Calculated properties

| compound | space group | case | method | remark | result |
|---|---|---|---|---|---|
| Zn2Au4LaMg(10-10) | R-3m | 6.4 Å thick film | vdW-DF-cx | doubtful: it includes the strain energy of another functional's geometry | surface energy σ 1.2 J/m² |
| Sb4S3Te3 | P2/m | nanosheet, thickness of 3 layers | r2SCAN+D3(BJ) | doubtful | cleavage energy Ecl 0.3 J/m² |
| Cu7Co7Ru2 | P3m1 | Fe_Co defect (site 6 of 7), with 14.3% iron | DFT (PBEsol) | - | average DOS within approximately ±0.4 eV of the Fermi level 0.829 states/eV per atom; spin polarization around the Fermi energy -36.43 %; net μ_spin per cell 11.7 μ_B; largest on-site spin moment 2.495 μ_B |
| In3AlP2Sb2 | Cmm2 | - | hybrid DFT (HSE06) | - | calculated largest energy gap near the Fermi level 0.715 eV; calculated E_LUMO − E_HOMO 0.715 eV |
| Ag2TeSO6 | Cm | - | r2SCAN+D4 | doubtful: it includes the strain energy of another functional's geometry | mixing enthalpy with respect to C2/m AgSO3 and C2/m AgTeO3 11.99 meV atom⁻¹ |
| In2IrSr | Cmcm | - | MACE-MPA-0 (machine-learned potential) | - | formation enthalpy -0.4 eV atom⁻¹ |
| TaZr2S5Te | Cm | - | r2SCAN+D3(BJ) | - | bulk modulus 34 GPa |
| WCa3N3(0001) | P63/m | 5.0 Å thick film | PET-MAD-S 1.6 (machine-learned potential) | - | surface energy σ 0.7 J/m² |
| Ag3Te2 | P2 | Li_Ag defect (10-fold site), site fraction 1/18 | vdW-DF-cx | - | average DOS within approximately ±0.4 eV of the Fermi level 0.484 states/eV per atom |
| Sn4MnTe5 | I4 | - | HSE12s | not the ground state | largest on-site spin moment 4.746 μ_B |
| NiRuY2 | Fm-3m | neutral Vac_Y defect, periodic cell with 32 atoms | DFT (PBEsol) | - | average DOS within approximately ±0.4 eV of the Fermi level 0.618 states/eV per atom |
| Ga4Ag2PdBa | R-3m | - | DFT (r2SCAN) | - | formation enthalpy -0.3 eV atom⁻¹ |
| PdMnSrAs2 | I-4m2 | - | DFT (PBEsol) | - | volume per atom 20 Å^3/atom |
| CsCdBiBr6 | P312 | (11-20) surface, 10.9 Å film | DFT (r2SCAN) | - | E_vac − E_CBM 3.7 eV |
| TaZr2Hf3N6 | P3m1 | S_N defect (site 5 of 6), site fraction 1/24 | DFT (r2SCAN) | - | average DOS within approximately ±0.4 eV of the Fermi level 0.269 states/eV per atom |
| HgCd3Se3S | Amm2 | - | DFT (r2SCAN) | - | hole effective mass (harmonic mean over directions) 0.165 mₑ; G_VRH 15.17 GPa; Young's modulus (Voigt–Reuss–Hill average) 41.56 GPa; mixing enthalpy with respect to Amm2 Cd3HgS4 and Amm2 Cd3HgSe4 9.407 meV atom⁻¹; ν (Hill average) 0.370; longitudinal wave velocity of the polycrystalline aggregate 3.520 km s⁻¹ |